optB88-vdW//r2SCAN+rVV10 gives the reaction Hf(NMe2)4 → C8H23HfN4* + H* (by C-H scission; Hf(NMe2)4 = tetrakis(dimethylamido)hafnium) at a full inhibitor layer of butanethiol (bound by BuSH → C4H9S* + ½ H2; 6.1 per nm²), less one molecule per cell, on bare W(110) surface (slab cell with a surface area of 1.48 nm²) (remark: not checked against measurements; a product has no bond to the surface, and might desorb; the reference layer relaxed to a lower form) a reaction energy before product desorption, relative to the separated reactants of 0.22 eV.

transition-state theory on r2SCAN+rVV10 predicts that the reaction HfCl4 → HfCl3* + Cl* at a full inhibitor layer of acetylacetone (enol) (bound by Hacac → C5H7O2* + ½ H2; 3.4 per nm²) on bare TiN(100) slab (cell footprint 1.78 nm², gas pressure set to 10 Pa) (remark: not checked against measurements; from a constrained structure, not a true saddle; the top may be a constrained point on the way into the layer; with estimated vibrations) has an Arrhenius activation energy for reaction from the adsorbed state (250 °C) of 0.74 eV, a log10 of the first-order rate constant for reaction of the adsorbed species, in s⁻¹, at 250 °C of 4.5, a base-10 logarithm of the reverse rate coefficient in s⁻¹ at 250 °C of 8.3 and a log10 of the one-way (forward) rate per site in s⁻¹ at 250 °C, with no reverse reaction of -5.2.

rev-vdW-DF2//r2SCAN+rVV10 gives the reaction [C6H6N]* + SiH3(NSi2H6) → NSi2H6* + [C6H6N]SiH3 at a full inhibitor layer of aniline (bound by aniline → C6H6N* + ½ H2; 5.4 per nm²), less one molecule per cell, on bare Cu(111) surface (slab cell with a surface area of 1.48 nm²) (remark: not checked against measurements; other bonds change too) an overall reaction energy, separated reactants to separated products of 0.23 eV.

transition-state theory on rev-vdW-DF2//r2SCAN+rVV10 predicts that the reaction [C6H5S]* + Hf(NMe2)4 → NMe2* + [C6H5S]Hf(NMe2)3* (Hf(NMe2)4 = tetrakis(dimethylamido)hafnium) at a full inhibitor layer of benzenethiol (bound by PhSH → C6H5S* + ½ H2; 1.9 per nm²) on bare Ru(0001) (1.57 nm² cell, gas at 10 Pa) (remark: not checked against measurements; from a constrained structure, not a true saddle; with estimated vibrations) has a log10 of the first-order rate constant for reaction of the adsorbed species, in s⁻¹, at 250 °C of -4.9.

optB88-vdW//r2SCAN+rVV10 predicts that the reaction Ru(chd)(CO)2* + H2 → RuH(CO)2(chd·H)* (and then RuC8H10O2 leaves to the gas) on amorphous HfO2 with 6.7 OH per nm², carrying the product of Ru(chd)(CO)3 → Ru(chd)(CO)2* + CO (1.19 nm² cell) (remark: not checked against measurements; a higher saddle may lie on the way; a lower path may exist; one patch of a glass that a learned potential made) has a transition-state energy relative to the adsorbed state of 0.73 eV and an E_TS − E(separated reactants) of 0.61 eV.

rev-vdW-DF2//r2SCAN+rVV10 gives the reaction [C7H5O2]* + Ru(EtCp)2 → EtCp* + [C7H5O2]Ru(EtCp) (Ru(EtCp)2 = bis(ethylcyclopentadienyl)ruthenium) at a full inhibitor layer of benzoic acid (bound by PhCOOH + OH* → C7H5O2* + H2O; 3.4 per nm²) on amorphous SiO2 with 4.1 OH/nm² (slab cell with a surface area of 1.45 nm²) (remark: not checked against measurements; from a constrained structure, not a true saddle; one patch of a glass that a learned potential made; the slab has a lower form) an E_TS − E(separated reactants) of 4.72 eV and a transition-state energy relative to the adsorbed state of 5.41 eV.